DFT results

Within transition-state theory on optB88-vdW//r2SCAN+rVV10, the reaction MoOCl4 → MoCl4* + O* on bare Co(0001) (0.84 nm² cell, gas at 10 Pa) (remark: r2SCAN+rVV10 missed its lab check on sticking probabilities; other bonds change too; the adsorbed molecule has a nearly broken bond; the path was followed in a higher electronic state; the product can fall back, so it assumes a further step that takes 1 s; with estimated vibrations) is found to have a log₁₀ of the net reaction rate per surface site (s⁻¹) at 150 °C, side reactions ignored of -2.3, a log₁₀ of the net reaction rate per surface site (s⁻¹) at 250 °C, side reactions ignored of -2.0, a log₁₀ of the net reaction rate per surface site (s⁻¹) at 350 °C, side reactions ignored of -1.8 and a log₁₀ of the net reaction rate per surface site (s⁻¹) at 450 °C, side reactions ignored of -1.6.
The reaction O-H* + RuCp2 → O-Ru(C5H5)* + CpH (RuCp2 = bis(cyclopentadienyl)ruthenium) at a full inhibitor layer of trimethoxy(propyl)silane (bound by Si(nPr)(OMe)3 + H* → SiC5H13O2* + CH4O; 2.8 per nm²) on amorphous SiO2 surface with an OH density of 4.1 nm⁻² (1.45 nm² supercell, gas pressure 10 Pa) was studied in transition-state theory on ωB97M-V//r2SCAN+rVV10 (remark: not checked against measurements; from a constrained structure, not a true saddle; one patch of a glass that a learned potential made; the final products' energy is unknown; the slab has a lower form; with estimated vibrations), where its log₁₀ of the net reaction rate per surface site (s⁻¹) at 150 °C, side reactions ignored equals -60.9, its log₁₀ of the net reaction rate per surface site (s⁻¹) at 250 °C, side reactions ignored equals -49.4 and its log₁₀ of the net reaction rate per surface site (s⁻¹) at 350 °C, side reactions ignored equals -41.6.
Within transition-state theory on HSE06-D3(BJ)//r2SCAN+rVV10, the reaction [C11H19O2]* + Mo(CO)6 → [C11H19O2]Mo(CO)5* + CO at a full inhibitor layer of 2,2,6,6-tetramethyl-3,5-heptanedione (enol) (bound by Hthd + NH2* → C11H19O2* + NH3; 1.7 per nm²) on amorphous Si3N4 with surface densities of 4.3 NH2 and 4.3 NH per nm² (1.16 nm² supercell, gas pressure 10 Pa) (remark: not checked against measurements; its edge-sharing tetrahedra may be unusually reactive; one patch of a glass that a learned potential made; the slab has a lower form; with estimated vibrations) is found to have a log₁₀ of the net reaction rate per surface site (s⁻¹) at 150 °C, side reactions ignored of -20.3, a log₁₀ of the net reaction rate per surface site (s⁻¹) at 250 °C, side reactions ignored of -16.5 and a log₁₀ of the net reaction rate per surface site (s⁻¹) at 350 °C, side reactions ignored of -13.8.
Within transition-state theory on rev-vdW-DF2//r2SCAN+rVV10, the reaction O-H* + MoO2Cl2 → O-MoO2Cl* + HCl at a full inhibitor layer of butanoic acid (bound by nPrCOOH + OH* → C4H7O2* + H2O; 4.5 per nm²) on amorphous Al2O3 surface with an OH density of 7.2 nm⁻² (1.11 nm² supercell, gas pressure 10 Pa) (remark: not checked against measurements; from a constrained structure, not a true saddle; one patch of a glass that a learned potential made; the constraint may raise the top; the slab has a lower form; the true top may be higher; with estimated vibrations) is found to have a log₁₀ of the net reaction rate per surface site (s⁻¹) at 250 °C, side reactions ignored of -21.7, a log₁₀ of the net reaction rate per surface site (s⁻¹) at 400 °C, side reactions ignored of -16.9 and a log₁₀ of the net reaction rate per surface site (s⁻¹) at 550 °C, side reactions ignored of -13.8.
The reaction Ru(EtCp)2 → C14H17Ru* + H* (by C-H scission, on the surface's metal atoms; Ru(EtCp)2 = bis(ethylcyclopentadienyl)ruthenium) at a full inhibitor layer of N,N-dimethylaniline (bound by PhNMe2 → C8H10N* + ½ H2; 2.2 per nm²) on TiN (100), bare (1.78 nm² supercell, gas pressure 10 Pa) was studied in transition-state theory on r2SCAN+rVV10 (remark: not checked against measurements; a higher saddle may lie on the way; assumes that the H is carried off; its electronic state is in doubt; with estimated vibrations), where its log₁₀ of the net reaction rate per surface site (s⁻¹) at 150 °C, side reactions ignored equals -26.8, its log₁₀ of the net reaction rate per surface site (s⁻¹) at 250 °C, side reactions ignored equals -21.9 and its log₁₀ of the net reaction rate per surface site (s⁻¹) at 350 °C, side reactions ignored equals -18.5.
The reaction BCl3 → BCl2* + Cl* on amorphous HfO2 surface with an OH density of 6.7 nm⁻² (1.19 nm² supercell, gas pressure 10 Pa) was studied in transition-state theory on ωB97M-V//r2SCAN+rVV10 (remark: r2SCAN+rVV10 missed its lab check on sticking probabilities; includes a surface proton's move; one patch of a glass that a learned potential made; other bonds change too; the product can fall back, so it assumes a further step that takes 1 s), where its log₁₀ of the net reaction rate per surface site (s⁻¹) at 150 °C, side reactions ignored equals -0.3, its log₁₀ of the net reaction rate per surface site (s⁻¹) at 250 °C, side reactions ignored equals -0.1, its log₁₀ of the net reaction rate per surface site (s⁻¹) at 350 °C, side reactions ignored equals 0.0 and its log₁₀ of the net reaction rate per surface site (s⁻¹) at 450 °C, side reactions ignored equals 0.1.
The reaction Si-H* + Si2Cl6 → Si-Si(SiCl3)Cl2* + HCl on Si(100) (2×1) reconstructed surface with every dimer atom capped by one H (1.18 nm² supercell, gas pressure 10 Pa) was studied in transition-state theory on ωB97M-V//r2SCAN+rVV10 (remark: r2SCAN+rVV10 missed its lab check on sticking probabilities; with estimated vibrations), where its log₁₀ of the net reaction rate per surface site (s⁻¹) at 150 °C, side reactions ignored equals -18.2, its log₁₀ of the net reaction rate per surface site (s⁻¹) at 250 °C, side reactions ignored equals -14.9, its log₁₀ of the net reaction rate per surface site (s⁻¹) at 350 °C, side reactions ignored equals -12.6 and its log₁₀ of the net reaction rate per surface site (s⁻¹) at 450 °C, side reactions ignored equals -10.9.
Within transition-state theory on rev-vdW-DF2//r2SCAN+rVV10, the reaction [S]* + HfCpCl3 → Cl* + [S]Hf(C5H5)Cl2* (HfCpCl3 = trichloro(cyclopentadienyl)hafnium) at a full inhibitor layer of butanethiol (bound by BuSH → C4H9* + S* + ½ H2; 2.7 per nm²) on clean W(110) surface (1.48 nm² supercell, gas pressure 10 Pa) (remark: not checked against measurements; an unconfirmed saddle; the product can fall back, so it assumes a further step that takes 1 s; the separated products may be too high; the top may be a constrained point on the way into the layer; with estimated vibrations) is found to have a log₁₀ of the net reaction rate per surface site (s⁻¹) at 150 °C, side reactions ignored of -12.8, a log₁₀ of the net reaction rate per surface site (s⁻¹) at 250 °C, side reactions ignored of -13.2 and a log₁₀ of the net reaction rate per surface site (s⁻¹) at 350 °C, side reactions ignored of -13.4.